* SiGe (I-4m2), (100) surface, 5.9 Å film, hydrogen-capped: PW91 ionization potential (IP) 4.69 eV
* Pt1 Si2 Ti1 (Pmc2_1), (010) face, d_slab = 9.4 Å: PBE surface energy 1.26 J m⁻²